Calculated properties

Task: estimate the DFT (r2SCAN) result for the (010) face of Y2Au [No. 62] (14.7 Å thick film).
Answer: specific surface energy 1.2 J/m^2

Task: estimate the DFT (r2SCAN) result for the (100) face of ZrIr2In [No. 139] (8.6 Å thick film).
Answer: specific surface energy 2.0 J/m^2

Q: What does WC give for the (11-20) face of ScSH [No. 187] (5.2 Å thick film)?
A: The specific surface energy is 1.5 J/m^2.

Q: What does r2SCAN+rVV10 give for the (110) face of TiAg2Al [No. 123] (4.2 Å thick film) (remark: doubtful: it includes the strain energy of another functional's geometry)?
A: The specific surface energy is 1.5 J/m^2.